Task: estimate the DFT-PBEsol result for SrCO3 in C2/m.
Answer: calculated smallest valence-to-conduction band gap at the same k-point 4.435 eV

Q: What does HISS+SOC give for BPO4 in F-43m?
A: The calculated smallest valence-to-conduction band gap at the same k-point is 8.593 eV.